DFT results

We ran HSE12s on Hg4Se2STe [Amm2] and found that its ΔE_mix vs. Amm2 Hg₄S₃Te and Amm2 Hg₄Se₃Te is 4.949 meV per atom.